## CsAgPaS3 (cesium silver protactinium sulfide) (Cmcm)
r2SCAN+rVV10 results
occupation n_5p per Cs atom: 6.0
occupied Cs 5p band center relative to the valence band maximum: -9.35 eV
occupation n_4d per Ag atom: 9.7
occupied Ag 4d band center relative to the valence band maximum: -5.09 eV
occupation n_6d per Pa atom: 2.4
occupation n_5f per Pa atom: 1.9

## Tl3Bi2NpTe6 (thallium bismuth neptunium telluride) (C2/m)
r2SCAN+rVV10 results
average volume per atom: 35.2 Å^3/atom

## CaFePdAs2 (calcium iron palladium arsenide) (I-4m2)
r2SCAN results
average volume per atom: 18.5 Å^3/atom

## Y3Zr3NiTe2 (yttrium zirconium nickel telluride) (P-62m)
r2SCAN results
electronic density of states N(E_F) with SO coupling: 0.67 per eV per atom

## intermetallic BaPtCuAl5 (Imm2)
r2SCAN results
density of states at the Fermi level: 0.28 per eV per atom

## Tl2TeI2Cl4 (I4/m)
r2SCAN+rVV10 results
in-plane electron effective mass m*_ab: 1.6 m_0
m_e* along c: 0.41 m_0

## NaTi5Se8 (sodium titanium selenide) (C2/m)
HSE06 results
calculated E_g^dir: 0.57 eV

## C6H16N2S4W (P-1)
r2SCAN+rVV10 results
electron density-of-states effective mass: 3.3 m_0
effective conduction band density of states (300 K): 1.5e+20 per cm³
energy separation to the next conduction band: 0.04 eV
effective mass (holes): 2.6 m_0
density of states effective mass of holes: 4.2 m_0
effective density of states in the valence band at 300 K: 2.1e+20 per cm³